Calculated properties

crystal, case, functional, remark, F 1s core-electron binding energy (CEBE) from the adsorbate-free substrate's vacuum level on a scale anchored to one measured line [eV]
hydroxylated α-Al2O3(0001) surface with 15.3 bridging OH groups per nm², "F atom (bonded to Ta; accepting an H bond from O; one of 5 alike) of intact adsorbed TaF5, at a coverage of 0.73/nm²", r²SCAN ΔSCF on r²SCAN+rVV10 geometries, "its lab check passed, but had no case like this; a bond of the surface opens", 690.22